Calculated properties

* Ca-Pd-Pt-Al compound Ca2Pd3Pt3Al4 [Cmmm, No. 65]: r2SCAN meta-GGA calculated band gap 0.0 eV
* YZnSbO [P4/nmm, No. 129], (100) face, 8.1 Å film: BEEF-vdW electron affinity 2.9 eV
* rubidium sodium iridium chloride Rb2NaIrCl6 [P-3m1, No. 164]: r2SCAN meta-GGA calculated band gap 2.4 eV
* Ni-Ag-In compound NiAgIn2 [Imm2, No. 44], (100) face, 8.8 Å film: DFT-LDA calculated band gap 0.0 eV
* ordered PtGe0.5Si0.5 [Pmc21, No. 26], neutral Pt vacancy (V_Pt) (site 3 of 4), 32-atom cell: r2SCAN meta-GGA density of states within about 0.4 eV of the Fermi level 0.252 states/eV per atom
* zirconium boride Zr3B4 [Immm, No. 71]: rev-vdW-DF2 density of states within about 0.4 eV of the Fermi level 0.446 states/eV per atom
* Mg2Al3GaO8 [R-3m]: HSE06 hybrid DFT volume 10 Å³ per atom
* V-Co compound V3Co [Pm-3n, No. 223], vanadium-site Ca (Ca_V), 1 in 24: HSE06 hybrid DFT density of states within about 0.4 eV of the Fermi level 0.477 states/eV per atom